r²SCAN predicts that AmYBa2O6 (Fm-3m) has a maximum integrated spin magnetization within an atomic sphere of 3.93 μ_B.
r2SCAN+rVV10 predicts that GeTe (R-3m) has an incompressibility of 28 GPa. In the lab, GeTe (R3m) shows a bulk modulus of 49.9 GPa.
r²SCAN predicts that Ga6Au8Ag (R-3) has a bare intraband plasma frequency ħω_p of 6.71 eV, a minimum Drude plasma frequency over polarization directions of 6.59 eV, a lowest plasmon energy ħω_pl of 11.77 eV, a −Re(ε)/Im(ε) at a wavelength of 633 nm of 1.5, a solar absorptance αs (opaque) of 21 % and a luminous transmittance T_lum for a 10 nm thin film of 25 %.
HSE gives PI3 (P63) a calculated minimum direct band gap of 2.75 eV, a calculated electronic band gap Eg with SOC included of 2.56 eV and a calculated Eg^dir (with SOC) of 2.56 eV.
r2SCAN+U predicts that MoCuF6 (I4/mmm) has an effective density of states at the valence band edge at 300 K of 9.1e+20 per cm³, an energy separation to the next valence band of the same spin of 0.00 eV and an energy separation between the spin-up and spin-down valence-band maxima of 0.24 eV.
r²SCAN predicts that SnSc3B (Pm-3m) has an average Sc Bader charge of 1.52 e, an average Sn Bader charge of -2.08 e and an average B Bader charge of -2.48 e.
r²SCAN gives Mg3K2CsH9 (R-3m) an average Cs Bader charge of 0.73 e, an average K Bader charge of 0.83 e, an average Mg Bader charge of 1.65 e and an average H Bader charge of -0.82 e.
r2SCAN+rVV10 predicts that nissonite (Cu2Mg2(PO4)2(OH)2·5H2O) has a hole effective mass along [010] of 9.2 m_0.
HSE predicts that In2BaSb4 (Pnma) has a calculated VBM–CBM gap of 0.56 eV. Measurements on it find a band gap of 0.1 eV (approximate).
r²SCAN gives Sn5In6Sr3 (Pmmn) an occupation n_5s per In atom of 1.3, a normalized first moment of the occupied In 5s projected density of states about EF of -5.46 eV, an occupation n_5p per In atom of 2.1, a normalized first moment of the occupied In 5p projected density of states about EF of -3.46 eV, an occupation n_5s per Sn atom of 1.5 and a normalized first moment of the occupied Sn 5s projected density of states about EF of -7.33 eV.
r2SCAN+SOC predicts that AcNaS2 (I41/amd) has a band gap Eg including spin-orbit coupling (r2SCAN) of 2.99 eV.
r²SCAN gives MgCaBa (P4/nmm) an electric field gradient (EFG) Vzz at barium nuclei of 2.44 ×10²¹ V/m², a (Vxx − Vyy)/Vzz at the Ba site of 0.00, a magnitude of e²qQ/h at the Ba site of 13.9 MHz, a highest NQR transition frequency for Ba of 6.95 MHz, an electric field gradient (EFG) Vzz at calcium nuclei of 0.27 ×10²¹ V/m² and a (Vxx − Vyy)/Vzz at the Ca site of 0.00.
r²SCAN predicts that Pd3ZrGe2 (Pmc21) has an average Zr Bader charge of 1.67 e, an average Pd Bader charge of -0.50 e and an average Ge Bader charge of -0.09 e.
r²SCAN predicts that Ga2AuRhSr (P4/nmm) has a bare intraband plasma frequency ħω_p of 4.54 eV, a minimum Drude plasma frequency over polarization directions of 3.95 eV, a lowest plasmon energy ħω_pl of 12.44 eV, a −Re(ε)/Im(ε) at a wavelength of 633 nm of 0.42, a solar absorptance αs (opaque) of 36 % and a luminous transmittance T_lum for a 10 nm thin film of 26 %.
r²SCAN gives GaAg5Ca6 (Cmmm) a spectral reflectance R(λ) at 450 nm of 43 %, a spectral reflectance R(λ) at 550 nm of 60 %, a spectral reflectance R(λ) at 633 nm of 70 % and a spectral reflectance R(λ) at 650 nm of 71 %.
r2SCAN+rVV10 gives AlAcBaSe4 (P21/m) an average Ba Bader charge of 1.50 e, an average Al Bader charge of 2.24 e, an average Ac Bader charge of 2.03 e and an average Se Bader charge of -1.44 e.